Calculated properties

When neutral antisite antimony on the titanium sublattice (next to 4 In, 2 Sb and 6 Ti) in tetragonal Ti₅In₂Sb (I4/mmm) (32-atom supercell, referenced to the pure elements) is calculated with SevenNet-0 (machine-learned potential), the formation energy is 0.7 eV.
When the neutral aluminum self-interstitial in monoclinic Al₂AsSb (Pm) (24-atom supercell, referenced to the pure elements) is calculated with DFT-PBEsol, the formation energy is 2.2 eV.
When a neutral Co vacancy in CoGa4Al (I4/mcm) (24-atom cell, from the pure elements) is calculated with DFT-HSE06 (remark: doubtful: it includes the strain energy of another functional's geometry), the formation energy is 1.6 eV.
We ran r2SCAN+SOC on a neutral Ru vacancy (4-fold site) in Lu4Ru7Ge6 (Im-3m) (34-atom cell, from the pure elements) (remark: doubtful: it includes the strain energy of another functional's geometry) and found that its formation energy is 1.5 eV.
When a neutral Pb-on-S antisite in MgPb2SSe2 (P3m1) (24-atom cell, from the pure elements) is calculated with PET-OMat-S (machine-learned potential), the formation energy is 3.3 eV.
When a neutral Ba vacancy (10-fold site) in Ba2ZnS3 (Pnma) (48-atom cell, from the pure elements) is calculated with DFT-r2SCAN, the formation energy is 7.7 eV.
We ran PET-OMat-S (machine-learned potential) on a neutral copper vacancy (site 2 of 2) in rhombohedral SrNiCu₂ (R3m) (32-atom supercell, referenced to the pure elements) and found that its formation energy is 0.9 eV.
We ran DFT-PBEsol on a neutral copper vacancy (6-fold site) in hexagonal AuCu₂ (P6₃/mmc) (36-site supercell, μ_Cu at the Cu-rich limit) and found that its formation energy is 0.5 eV.
When the neutral indium self-interstitial in triclinic Y₄Ni₂InSn₄ (P1̄) (33-atom supercell, referenced to the pure elements) is calculated with vdW-DF-cx (remark: doubtful: it includes the strain energy of another functional's geometry), the formation energy is 1.0 eV.
When a neutral Sn-on-Hf antisite in Mg2HfSnO6 (R3) (40-atom cell, from the pure elements) is calculated with DFT-r2SCAN, the formation energy is 5.6 eV.
We ran r2SCAN+rVV10 on a neutral cobalt vacancy (site 1 of 2) in tetragonal Fe₅Co₃ (P4/mmm) (32-site supercell, μ_Fe at the Fe-rich limit) (remark: doubtful: it includes the strain energy of another functional's geometry) and found that its formation energy is 1.9 eV.
When a neutral technetium vacancy in cubic CaTcF₆ (Fm3̄m) (32-atom supercell, referenced to the pure elements) is calculated with PET-OMat-S (machine-learned potential), the formation energy is 14.0 eV.
When a neutral arsenic vacancy (site 2 of 2) in monoclinic Ga₆AlP₅As₂ (Cm) (42-atom supercell, referenced to the pure elements) is calculated with DFT (LDA) (remark: doubtful: it includes the strain energy of another functional's geometry), the formation energy is 3.6 eV.
We ran MS-PBEl on neutral antisite hafnium on the yttrium sublattice in tetragonal Y₂HfP₃ (I4/mmm) (30-atom supercell, referenced to the pure elements) (remark: doubtful: it includes the strain energy of another functional's geometry) and found that its formation energy is 1.0 eV.
When a neutral S-on-Pd antisite in PdGeS (Pca21) (24-atom cell, from the pure elements) is calculated with DFT-HSE06 (remark: doubtful: it includes the strain energy of another functional's geometry), the formation energy is 1.5 eV.
We ran DFT (LDA) on a neutral bromine vacancy (site 2 of 2) in monoclinic TiBr₂ (C2/m) (36-site supercell, μ_Ti at the Ti-rich limit) (remark: doubtful: it includes the strain energy of another functional's geometry) and found that its formation energy is 2.0 eV.